DFT results

formula & space group & system & functional & remark & result \\
\hline
Co4Si & I4/m & [001] axis strained uniaxially by -1% & MACE-MPA-0 (machine-learned potential) & without LO-TO splitting & ω_max(Γ) 267 cm-1 \\
NbTaCSe2 & P3m1 & - & RPA@r2SCAN & - & formation enthalpy -0.90 eV per atom \\
Au5V & P4/mmm & - & DFT (PBEsol) & not the ground state; doubtful & C33 207.1 GPa; C44 43.78 GPa; polycrystalline Poisson's ratio ν (Hill average) 0.410; longitudinal wave speed c_L in a polycrystal 3.589 km/s; transverse acoustic velocity v_T in polycrystalline form 1.404 km/s; Debye temperature from elastic constants 186.8 K \\
ZnPt3CaSr & R3m & at p = 20 GPa & r2SCAN meta-GGA & - & lowest optical phonon frequency at Γ (imaginary shown as negative) 82.34 cm-1 \\
Mg2CdHg4Te7 & R3m & - & PET-OMat-S+D3(BJ) (machine-learned potential) & - & C44 10.49 GPa; polycrystalline Poisson's ratio ν (Hill average) 0.359; longitudinal wave speed c_L in a polycrystal 2.930 km/s; transverse acoustic velocity v_T in polycrystalline form 1.376 km/s; Debye temperature from elastic constants 141.7 K \\
GaMoNbSc & P4mm & -0.5% equibiaxial strain in (110) & DFT (PBEsol) & - & lowest optical phonon frequency at Γ (imaginary shown as negative) 125.9 cm-1 \\
TbGeBi & Cmcm & - & HSE06 hybrid DFT & - & DOS near E_F (about ±0.2 eV) 0.309 states/eV per atom; spin polarization around the Fermi energy -0.02 %; maximum site-projected spin moment 6.085 Bohr magnetons \\
Fe5S4 & I4/m & - & PBEsol+DMFT & - & largest lasting magnetic moment of any d shell in the paramagnetic regime 2.352 Bohr magnetons; largest instantaneous d-shell magnetic moment 2.695 Bohr magnetons \\
Ti3MoRu2 & P4/mmm & - & DFT (PBEsol) & - & formation enthalpy -0.53 eV per atom \\
Al2TlMn & I4/mmm & - & r2SCAN meta-GGA & not the ground state & magnetic moment per atom 0.84 Bohr magnetons per atom \\
ordered Sn0.5Ge0.5O2 & I-4m2 & at p = 20 GPa & DFT (PBEsol) & - & lowest optical phonon frequency at Γ (imaginary shown as negative) 171.8 cm-1 \\
ordered Mg0.25Cd0.75Se0.25S0.75 & R3m & - & DFT-LDA & - & volume per atom 24.1 Å³/atom \\
InGa5B2N8 & R3m & - & r2SCAN meta-GGA & - & formation enthalpy -0.40 eV per atom \\
Mg2BaO3 & Immm & -0.8% equibiaxial strain in (100) & r2SCAN meta-GGA & - & calculated band gap 3.77 eV \\
InZn2AuLa & F222 & - & DFT (PBEsol) & - & unit-cell parameter c 11.02 Å; theoretical density 9.289 g cm⁻³; avg. NN distance r_NN 2.691 Å; average bond length from In to its 4 closest atoms 2.667 Å \\
HgPb3S4 & P4/mmm & - & r2SCAN meta-GGA & - & theoretical density 7.773 g cm⁻³; avg. NN distance r_NN 2.806 Å; length of lattice vector a 4.183 Å; unit-cell parameter c 11.60 Å; mean bond length between the Hg site and its 6 nearest neighbours 2.879 Å \\